DFT results

r²SCAN gives an In atom (bonded to 5 O and 1 H; to 5 O without the defect; 2.34 Å from the defect) at interstitial H (charge -1; as H on metal; nearest metals Ga at 1.7 Å, In at 2.3 Å, Ga at 2.5 Å, Ga at 2.6 Å and Zn at 3.1 Å) in a-InGaZnO$_{4}$ obtained at a quenching rate of 270 K ps⁻¹ (remark: such values missed their lab check, which had only other elements; a learned potential made the glass; usually not the lowest form at this charge) a ¹¹⁵In NMR quadrupolar coupling parameter C_Q of -115 MHz and a quadrupolar asymmetry parameter η$_{Q}$ of 0.78.